Computed values

| compound | symmetry | case | method | result |
|---|---|---|---|---|
| rock-salt TaC | Fm-3m | +3.6% uniaxial strain along [001], other dimensions held | PBE | resistivity times mean free path, ρλ (in the basal plane) 7.171 10⁻¹⁶ Ω m²; resistivity times mean free path, ρλ (along c) 7.451 10⁻¹⁶ Ω m²; energy relative to the unstrained cell 26.65 meV/atom; uniaxial stress, positive in tension 20.82 GPa |
| HfMoN₂ | P6̄m2, #187 | on the lattice of HfNbN2 | PBEsol | resistivity times mean free path, ρλ (in the basal plane) 8.781 10⁻¹⁶ Ω m²; resistivity times mean free path, ρλ (along c) 10.74 10⁻¹⁶ Ω m² |
| MgAu | P4/nmm, #129 | on the lattice of TiAu | r2SCAN | resistivity times mean free path, ρλ (in the basal plane) 8.594 10⁻¹⁶ Ω m²; resistivity times mean free path, ρλ (along c) 10.68 10⁻¹⁶ Ω m² |
| hcp scandium | - | -4.5% uniaxial strain along [0001] | PBE | resistivity times mean free path, ρλ (in the basal plane) 13.50 10⁻¹⁶ Ω m²; resistivity times mean free path, ρλ (along c) 4.861 10⁻¹⁶ Ω m²; energy relative to the unstrained cell 15.26 meV/atom; uniaxial stress, positive in tension -4.585 GPa |
| Li (lithium metal) | Im3̄m, #229 | -4.5% biaxial strain in the (001) plane, other dimensions held | r2SCAN | resistivity times mean free path, ρλ (in the basal plane) 9.068 10⁻¹⁶ Ω m²; resistivity times mean free path, ρλ (along c) 9.123 10⁻¹⁶ Ω m²; energy relative to the unstrained cell 7.623 meV/atom; mean in-plane stress, positive in tension -1.438 GPa |
| Au₂AgIn | P3m1, #156 | - | PBEsol | resistivity times mean free path, ρλ (in the basal plane) 12.77 10⁻¹⁶ Ω m²; resistivity times mean free path, ρλ (along c) 13.27 10⁻¹⁶ Ω m²; Poisson's ratio (Hill average) 0.418; longitudinal speed of sound in a polycrystal 3.153 km/s; transverse speed of sound in a polycrystal 1.180 km/s; elastic Debye temperature 151.6 K |
| body-centered cubic tungsten | - | +1% biaxial strain in the (111) plane | PBE | resistivity times mean free path, ρλ (in the basal plane) 8.376 10⁻¹⁶ Ω m²; resistivity times mean free path, ρλ (along c) 8.195 10⁻¹⁶ Ω m² |
| D022 niobium trialuminide | - | - | r2SCAN | resistivity times mean free path, ρλ (in the basal plane) 84.72 10⁻¹⁶ Ω m²; resistivity times mean free path, ρλ (along c) 70.78 10⁻¹⁶ Ω m²; Poisson's ratio (Hill average) 0.170; longitudinal speed of sound in a polycrystal 7.960 km/s; transverse speed of sound in a polycrystal 5.017 km/s; elastic Debye temperature 655.7 K |
| TiRu2Ga | P4/mmm | on the lattice of TiRu2Al | PBEsol | resistivity times mean free path, ρλ (in the basal plane) 11.85 10⁻¹⁶ Ω m²; resistivity times mean free path, ρλ (along c) 7.619 10⁻¹⁶ Ω m² |
| SrSi₂ (strontium disilicide) | P6/mmm, #191 | - | r2SCAN | resistivity times mean free path, ρλ (in the basal plane) 8.086 10⁻¹⁶ Ω m²; resistivity times mean free path, ρλ (along c) 30.28 10⁻¹⁶ Ω m² |
| anti-CdI2-type dititanium oxide | P3̄m1, #164 | - | r2SCAN | resistivity times mean free path, ρλ (in the basal plane) 20.99 10⁻¹⁶ Ω m²; resistivity times mean free path, ρλ (along c) 11.17 10⁻¹⁶ Ω m² |
| NbW₂ | I4/mmm, #139 | - | PBEsol | resistivity times mean free path, ρλ (in the basal plane) 8.699 10⁻¹⁶ Ω m²; resistivity times mean free path, ρλ (along c) 10.29 10⁻¹⁶ Ω m² |
| hexagonal niobium diboride | - | - | PBE+rVV10L | resistivity times mean free path, ρλ (in the basal plane) 6.097 10⁻¹⁶ Ω m²; resistivity times mean free path, ρλ (along c) 5.911 10⁻¹⁶ Ω m² |
| B2 ruthenium aluminide | - | -1% biaxial strain in the (001) plane | PBEsol | resistivity times mean free path, ρλ (in the basal plane) 5.448 10⁻¹⁶ Ω m²; resistivity times mean free path, ρλ (along c) 5.629 10⁻¹⁶ Ω m²; energy relative to the unstrained cell 2.949 meV/atom; mean in-plane stress, positive in tension -3.620 GPa |
| α-tantalum hemicarbide | P3̄m1, #164 | - | r2SCAN | resistivity times mean free path, ρλ (in the basal plane) 24.08 10⁻¹⁶ Ω m²; resistivity times mean free path, ρλ (along c) 19.73 10⁻¹⁶ Ω m² |
| Hf₂ZrC₂N | P3m1, #156 | - | r2SCAN | resistivity times mean free path, ρλ (in the basal plane) 13.64 10⁻¹⁶ Ω m²; resistivity times mean free path, ρλ (along c) 25.27 10⁻¹⁶ Ω m²; Poisson's ratio (Hill average) 0.191; longitudinal speed of sound in a polycrystal 6.854 km/s; transverse speed of sound in a polycrystal 4.235 km/s; elastic Debye temperature 600.9 K |